Q: What does r2SCAN give for a (111)-oriented surface of Mo2Na2O7 [C2/m, monoclinic]?
A: The γ_surf is 0.31 J m-2.

Q: What does r2SCAN give for a (100)-oriented surface of B2O47Si18Zn8 [C2, monoclinic]?
A: The γ_surf is 0.97 J m-2.

Task: estimate the r²SCAN+rVV10 result for a (0001)-oriented surface of 1T-MoS2.
Answer: γ_surf 0.22 J m-2

Task: estimate the r2SCAN result for a (210)-oriented surface of GaMg3N [Pm-3m, cubic].
Answer: γ_surf 1.16 J m-2

Task: estimate the r²SCAN+U result for a (001)-oriented surface of Nb5O12V4 [Pmn2_1, orthorhombic].
Answer: γ_surf 1.47 J m-2

Q: What does r²SCAN+rVV10 give for a (110)-oriented surface of Cs4S11Ta2 [Pca2_1, orthorhombic]?
A: The γ_surf is 0.29 J m-2.

Task: estimate the r2SCAN result for a (101)-oriented surface of AsPZn3 [P4_2/nmc, tetragonal].
Answer: γ_surf 0.37 J m-2

Task: estimate the r²SCAN+rVV10 result for the (102) surface of MgSb2S4 [Pnma].
Answer: γ_surf 0.41 J m-2

Task: estimate the r2SCAN result for a (110)-oriented surface of BeCu2GeS4 [I-42m, tetragonal].
Answer: γ_surf 0.65 J m-2

Q: What does r2SCAN give for a (210)-oriented surface of D03 LaMg3?
A: The γ_surf is 0.96 J m-2.

Q: What does r²SCAN+rVV10 give for a (01-18)-oriented surface of GaInS2 [R3m, rhombohedral] (remark: may be polar)?
A: The γ_surf is 0.59 J m-2.

Task: estimate the r2SCAN result for the (310) surface of Ba3Ru4O12 [Im-3m].
Answer: γ_surf 0.92 J m-2

Q: What does r2SCAN give for a (0001)-oriented surface of GaO6Pb2Sb [R3, rhombohedral]?
A: The γ_surf is 0.03 J m-2.

Q: What does r2SCAN give for the (21-31) surface of Sr3Mg2CdZn3Sb6 [P31m]?
A: The γ_surf is 0.44 J m-2.

Task: estimate the r²SCAN+rVV10 result for the (100) surface of cubic antiperovskite Ca3GeO [Pm-3m] (remark: may be polar).
Answer: γ_surf 1.21 J m-2

Q: What does r2SCAN give for a (001)-oriented surface of GeSi3 [I-42d, tetragonal]?
A: The γ_surf is 1.38 J m-2.

Q: What does r²SCAN+rVV10 give for a (111)-oriented surface of GaKS2 [C2/c, monoclinic]?
A: The γ_surf is 0.51 J m-2.

Q: What does r2SCAN give for the (11-21) surface of TiAl5 [P6322]?
A: The γ_surf is 1.27 J m-2.

Task: estimate the r²SCAN+rVV10 result for a (10-11)-oriented surface of Al6LiSi [R-3m, rhombohedral].
Answer: γ_surf 0.95 J m-2

Task: estimate the r²SCAN+rVV10 result for a (11-20)-oriented surface of CdIn [R-3m, rhombohedral].
Answer: γ_surf 0.63 J m-2

Q: What does r²SCAN+rVV10 give for a (11-20)-oriented surface of LaSbTe3 [R3m, rhombohedral]?
A: The γ_surf is 0.53 J m-2.

Task: estimate the PBEsol result for a (311)-oriented surface of Ru2ScTi [Fm-3m, cubic].
Answer: γ_surf 2.64 J m-2

Task: estimate the r2SCAN result for a (001)-oriented surface of CoZn [C222_1, orthorhombic].
Answer: γ_surf 1.78 J m-2

Task: estimate the r2SCAN result for a (12-31)-oriented surface of Fe2Ni [P-3m1, trigonal].
Answer: γ_surf 2.40 J m-2